First-principles data

* Ni<sub>6</sub>Ti<sub>7</sub>(10-11) (R-3m, no. 166), film 4.1 angstroms in thickness: DFT-r2SCAN work function 4.03 eV
* Ba<sub>3</sub>O<sub>5</sub>Si (I4/mcm, no. 140), Ir atom occupying a Si lattice site (Ir<sub>Si</sub>), site fraction 1/4: DFT-PBEsol net spin moment of the cell 1 μB, largest spin moment on one atom 0.369 μB
* AgCaZn<sub>4</sub> (F-43m, no. 216), neutral Ca on the Ag site (Ca<sub>Ag</sub>), 24-site supercell: DFT (LDA) density of states within about 0.4 eV of the Fermi level 0.381 states/eV per atom
* Ag<sub>2</sub>Co<sub>5</sub>CuNi<sub>4</sub> (Cm, no. 8): EAM (force field) elastic Debye temperature 309.3 K
* Al4P3As (Amm2), neutral P vacancy (site 3 of 4), 32-atom cell: DFT-r2SCAN (remark: doubtful: the k-mesh, or the interpolation on it, may be too coarse) net spin moment of the cell 0.999 μB, largest spin moment on one atom 0.070 μB
* Hf2TiS2Se4, sheet: DFT-HSE06 ionization potential 6.14 eV
* Ag<sub>2</sub>BaGa<sub>2</sub>Mg<sub>2</sub> (R-3m, no. 166): DFT-HSE06 (remark: doubtful: it includes the strain energy of another functional's geometry) formation energy -0.28 eV per atom
* ordered In<sub>0.8</sub>Ga<sub>0.2</sub>N (R3m, no. 160), neutral N monovacancy (V<sub>N</sub>) (site 3 of 5), 30-site supercell: DFT-HSE06 computed gap between filled and empty levels 0.000 eV
* Ga4AlN4P (Imm2), neutral Al-on-P antisite, 50-atom cell: r2SCAN+D3(BJ)+SOC density of states within about 0.4 eV of the Fermi level 0.080 states/eV per atom
* PtTi<sub>2</sub>(100) (I4/mmm, no. 139), film 6.3 angstroms in thickness: DFT-PBEsol density of states within about 0.2 eV of the Fermi level 1.202 states/eV per atom
* Ca<sub>2</sub>LaY(110) (P4mm, no. 99), film 7.9 angstroms in thickness: HSE12s+SOC density of states within about 0.2 eV of the Fermi level 1.040 states/eV per atom
* InSSc<sub>3</sub> (R-3m, no. 166), Zn atom occupying an In lattice site (Zn<sub>In</sub>), site fraction 1/7: DFT-PBEsol density of states within about 0.4 eV of the Fermi level 0.553 states/eV per atom
* red lead (O<sub>4</sub>Pb<sub>3</sub>), As atom occupying an O lattice site (As<sub>O</sub>) (site 2 of 2), site fraction 1/16: mBEEF (remark: doubtful: it includes the strain energy of another functional's geometry) substitution energy 4.05 eV
* Mn5Si3-type Si<sub>3</sub>Y<sub>5</sub>, Ga atom occupying a Si lattice site (Ga<sub>Si</sub>), site fraction 1/12: DFT-HSE06 substitution energy 0.51 eV
* Li<sub>2</sub>Sb (P31c, no. 159), Cu atom occupying a Li lattice site (Cu<sub>Li</sub>) (13-fold site), site fraction 1/36: MACE-MPA-0 (machine-learned potential) substitution energy 1.25 eV
* FeV<sub>2</sub>W (Fm-3m, no. 225): SG4 density of states within about 0.2 eV of the Fermi level 0.605 states/eV per atom, mean Fermi velocity 2.520 10⁵ m/s, shear modulus (Hill average) 120.1 GPa, Young's modulus (Hill average) 311.4 GPa, elastic constant C11 466.2 GPa, elastic constant C12 149.1 GPa